DFT results

Yb$_2$CN$_2$O$_2$ (P$\bar{3}$m1, No. 164), Se-on-N substitution, substituted fraction x = 1/8 by r²SCAN+SOC (remark: doubtful: it includes the strain energy of another functional's geometry) -> substitutional energy 1.5 eV
Bi$_3$IrO$_7$ (Cmcm, No. 63), N-on-O substitution (site 2 of 4), substituted fraction x = 1/28 by DFT-LDA (remark: doubtful: it includes the strain energy of another functional's geometry) -> substitutional energy 2.4 eV
Si$_3$GeC$_4$ (Amm2, No. 38) by GFN1-xTB (tight binding) -> m$_h$* (harmonic average over directions) 1.060 m0, VRH shear modulus G 104.0 GPa, Hill-averaged Young's modulus 262.6 GPa, mixing energy relative to SiC and GeC in the P42/mnm structure -59.97 meV per atom, Hill-averaged Poisson ratio 0.262, hardness (Vickers, empirical estimate) 15.71 GPa
Al$_5$CoY (P4/mmm, No. 123), neutral Al antisite on the Co site, 28-atom host supercell by AM05 -> D(E) averaged from about 0.4 eV below to about 0.4 eV above E$_F$ 0.345 states/eV per atom
L12 PtFe$_3$ (Pm$\bar{3}$m, No. 221), Au-on-Fe substitution, substituted fraction x = 1/24 by r2SCAN meta-GGA (remark: doubtful: the cells may differ in a second way, such as a distortion that only some of them made, so their differences needn't come from the stated change) -> substitutional energy 0.3 eV
Zn$_2$GeTe$_4$ (I$\bar{4}$2m, No. 121), (101) facet, film thickness 10.6 Å by r2SCAN meta-GGA -> EA 4.2 eV
Ga3N2P (P3m1), (11-20) surface, 10.2 Å film by v2-sregTM -> ionization potential 4.8 eV
Ti3Nb2W2N7 (P3m1) by r²SCAN+D3(BJ)-ATM+SOC -> ΔH$_f$ -1.3 eV atom⁻¹
Ga$_6$InP$_2$As$_5$ (Imm2, No. 44), neutral P antisite on the As site (site 1 of 5), 28-atom host supercell by r²SCAN50 -> calculated widest DOS gap near the Fermi level E$_F$ 3.676 eV, calculated HOMO-LUMO gap 3.676 eV
SnCuSb (P3m1, No. 156), (11$\bar{2}$0) facet, film thickness 8.1 Å by HSE06 hybrid DFT -> work function φ 4.4 eV
Ni$_2$Ru$_4$Sc$_3$Hf$_3$ (I4/mmm, No. 139) by vdW-DF2 -> D(E) averaged from about 0.4 eV below to about 0.4 eV above E$_F$ 0.545 states/eV per atom
Al$_9$Sc$_2$Mg (P4/mmm, No. 123), W-on-Sc substitution, substituted fraction x = 1/8 by r²SCAN+SOC -> D(E) averaged from about 0.4 eV below to about 0.4 eV above E$_F$ 0.375 states/eV per atom
Ruddlesden–Popper Ti$_2$Sr$_3$O$_7$, K-on-Sr substitution (12-fold site), substituted fraction x = 1/6 by r2SCAN meta-GGA -> calculated widest DOS gap near the Fermi level E$_F$ 2.252 eV, calculated HOMO-LUMO gap 0.000 eV [expt.: undoped Ti2Sr3O7 (layered perovskite, I4/mmm): band gap = 3.2 eV]
Bi3Sb2Se (C2/m) by r²SCAN+rVV10 -> D(E) averaged from about 0.4 eV below to about 0.4 eV above E$_F$ 0.462 states/eV per atom
Ni$_2$RuW (I$\bar{4}$m2, No. 119) by r2SCAN meta-GGA -> unit-cell edge length a 3.697 angstrom, c 7.348 angstrom
rock-salt InSe (Fm-3m) by GGA-PBEsol -> D(E) averaged from about 0.4 eV below to about 0.4 eV above E$_F$ 0.450 states/eV per atom
RaSb$_2$O$_6$ (P$\bar{3}$1m, No. 162), (10$\bar{1}$1) facet, film thickness 11.0 Å by HSE06 hybrid DFT -> calculated band gap 4.1 eV
Sn$_2$Sr$_3$O$_7$ (Cmcm, No. 63), S-on-O substitution (site 2 of 4), substituted fraction x = 1/14 by GGA-PBEsol -> calculated widest DOS gap near the Fermi level E$_F$ 1.331 eV, calculated HOMO-LUMO gap 1.331 eV
Zr$_2$Si (I4/mcm, No. 140) by r2SCAN meta-GGA -> unit-cell edge length a 6.628 angstrom, c 5.298 angstrom [expt.: a = 6.609, c = 5.298 Å (C16)]
ZnCoMn$_2$ (F$\bar{4}$3m, No. 216) by DFT-LDA -> magnetization M 1.7 μB per atom
AuPdLaCa (F$\bar{4}$3m, No. 216), (110) facet, film thickness 12.7 Å by HSE06 hybrid DFT (remark: doubtful: it includes the strain energy of another functional's geometry) -> γ$_{surf}$ 0.8 J/m^2
Pt$_2$LaGe (Pnma, No. 62), (100) facet, film thickness 11.4 Å by optPBE-vdW (remark: doubtful: it includes the strain energy of another functional's geometry) -> γ$_{surf}$ 1.4 J/m^2
RuCoYGe$_2$ (I$\bar{4}$m2, No. 119) by r2SCAN meta-GGA (remark: doubtful: it includes the strain energy of another functional's geometry) -> ΔH$_f$ -0.6 eV atom⁻¹
SnAg$_2$BaS$_3$Se (P1, No. 1) by r2SCAN meta-GGA -> ΔH$_f$ -0.9 eV atom⁻¹
Au$_3$BaSi (R3, No. 146), neutral Au-site vacancy, 35 atoms per supercell, pure elements as reference by SG4 (remark: doubtful: it includes the strain energy of another functional's geometry) -> E$_{form}$ 0.6 eV
SrPdGa2 (R-3m), (11-20) surface, 8.6 Å film by r2SCAN meta-GGA -> average nearest-neighbor distance ⟨d$_{NN}$⟩ 2.696 angstrom, vertical distance between the film's topmost and bottommost nuclei 6.964 angstrom, min. internuclear distance 2.489 angstrom
AlCu$_3$Ni$_4$ (Pmm2, No. 25), neutral Cu-site vacancy (site 3 of 3), 32-atom host supercell by HSEsol -> D(E) averaged from about 0.4 eV below to about 0.4 eV above E$_F$ 0.477 states/eV per atom
BiLa$_6$Se$_5$ (C2/m, No. 12), Te-on-Se substitution (site 1 of 3), substituted fraction x = 1/15 by GGA-PBEsol -> D(E) averaged from about 0.4 eV below to about 0.4 eV above E$_F$ 0.585 states/eV per atom
Sn6Ge9Si (Cm), neutral Ge interstitial, 32-atom cell by r2SCAN meta-GGA -> D(E) averaged from about 0.4 eV below to about 0.4 eV above E$_F$ 0.255 states/eV per atom
Pt2In3 (P-3m1), Ta substituting for In (6-fold site), 1 in 18 by r2SCAN meta-GGA -> substitutional energy 1.1 eV
Zn$_2$Rh$_2$Sr (I4/mmm, No. 139), (100) facet, film thickness 4.3 Å by r2SCAN meta-GGA -> γ$_{surf}$ 1.1 J/m^2
Mg$_2$GeO$_4$ (Fddd, No. 70), (001) facet, film thickness 5.4 Å by HISS -> calculated direct gap E$_g$,dir 5.633 eV [expt.: Mg2GeO4 (spinel, Fd-3m): optical gap = 5.1 eV (film, spectroscopic ellipsometry)]